First-principles data

With DFT (LDA), we obtain for CaRu2BPb2 (P4/mmm) a calculated band gap of 0.00 eV.

Calculations on GeSi6C (Amm2, No. 38) (+0.75% uniaxial strain parallel to [001]) with MVS yield a density of states within about 0.2 eV of the Fermi level of 0.047 states/eV per atom.

With DFT (r2SCAN), we obtain for ZnMn2TiO6 (R3, No. 146) (under biaxial strain of -1.5% in the (0001) plane) a volume of 10.0 Å³ per atom.

Calculations on CoRh3P4S4 (R3, No. 146) with rSCAN yield a mean electron effective mass of 0.64 electron masses.